Computed values

* TiZr₄SiSb₂ in #140: DFT (r2SCAN) wavelength at the reflectance minimum 440 nm, R at the reflectance dip 39 %
* Sn₄IrCo in #123: DFT (r2SCAN) wavelength at the reflectance minimum 660 nm, R at the reflectance dip 49 %
* Ag₂BaAs₂ in #139: DFT (r2SCAN) wavelength at the reflectance minimum 440 nm, R at the reflectance dip 38 %
* Y2PdAl in Fm-3m: DFT (r2SCAN) wavelength at the reflectance minimum 420 nm, R at the reflectance dip 31 %
* InPt₁₂Hf₃ in #123: DFT (r2SCAN) wavelength at the reflectance minimum 520 nm, R at the reflectance dip 54 %
* Ba3Au2Sn7 in Cmmm: DFT (r2SCAN) wavelength at the reflectance minimum 410 nm, R at the reflectance dip 49 %
* Bi₂La₄O in #139: r²SCAN+rVV10 wavelength at the reflectance minimum 490 nm, R at the reflectance dip 31 %
* BiSc4Te3 in Cmmm: r²SCAN+rVV10 wavelength at the reflectance minimum 570 nm, R at the reflectance dip 28 %
* AlPt₂Ca in #194: DFT (r2SCAN) wavelength at the reflectance minimum 520 nm, R at the reflectance dip 45 %
* RuCoSc₂ in #225: DFT (r2SCAN) wavelength at the reflectance minimum 400 nm, R at the reflectance dip 40 %
* PdSc₆Ge₂ in #189: DFT (r2SCAN) wavelength at the reflectance minimum 610 nm, R at the reflectance dip 40 %
* Bi₂PdRhSr in #11: r²SCAN+rVV10 wavelength at the reflectance minimum 420 nm, R at the reflectance dip 31 %
* La2P3 in R-3m: DFT (r2SCAN) wavelength at the reflectance minimum 440 nm, R at the reflectance dip 42 %
* Al₂PtPd₂IrTi₂ in #115: DFT (r2SCAN) wavelength at the reflectance minimum 430 nm, R at the reflectance dip 39 %
* Sr2Ag3InGa4 in P-4m2: DFT (r2SCAN) wavelength at the reflectance minimum 410 nm, R at the reflectance dip 45 %
* GaAu₅Ca₆ in #71: DFT (r2SCAN) wavelength at the reflectance minimum 470 nm, R at the reflectance dip 29 %
* AlPd₅Sc₄ in #123: DFT (r2SCAN) wavelength at the reflectance minimum 420 nm, R at the reflectance dip 23 %
* ZnAu₄Sr₂Ge₃ in #115: DFT (r2SCAN) wavelength at the reflectance minimum 650 nm, R at the reflectance dip 51 %
* MnKTe₂ in #119: r²SCAN+rVV10 wavelength at the reflectance minimum 670 nm, R at the reflectance dip 4 %
* FeWV in #129: DFT (r2SCAN) wavelength at the reflectance minimum 630 nm, R at the reflectance dip 55 %
* Sc3HfAu4 in R-3m: DFT (r2SCAN) wavelength at the reflectance minimum 480 nm, R at the reflectance dip 28 %
* PdCoSc₂C in #123: DFT (r2SCAN) wavelength at the reflectance minimum 390 nm, R at the reflectance dip 35 %
* MnCdCu₂S₄ in #121: DFT (r2SCAN) wavelength at the reflectance minimum 690 nm, R at the reflectance dip 4 %
* Al₃Ga₄AuCa₂ in #115: DFT (r2SCAN) wavelength at the reflectance minimum 620 nm, R at the reflectance dip 55 %
* Ti in #166: DFT (r2SCAN) wavelength at the reflectance minimum 410 nm, R at the reflectance dip 51 %
* BaCu2Al2 in I4/mmm: DFT (r2SCAN) wavelength at the reflectance minimum 530 nm, R at the reflectance dip 56 %
* Sn₃IrNi₂Sc₃ in #189: DFT (r2SCAN) wavelength at the reflectance minimum 440 nm, R at the reflectance dip 44 %
* ordered ScSe₀.₈S₀.₂ in #87: DFT (r2SCAN) wavelength at the reflectance minimum 430 nm, R at the reflectance dip 9 %
* ScHf2ZrP4 in P2/m: DFT (r2SCAN) wavelength at the reflectance minimum 600 nm, R at the reflectance dip 34 %
* Cu₂LiSi in #225: DFT (r2SCAN) wavelength at the reflectance minimum 560 nm, R at the reflectance dip 14 %
* Cu₄MgSb in #216: DFT (r2SCAN) wavelength at the reflectance minimum 520 nm, R at the reflectance dip 57 %
* Y6C2Se2S in C2/m: DFT (r2SCAN) wavelength at the reflectance minimum 700 nm, R at the reflectance dip 26 %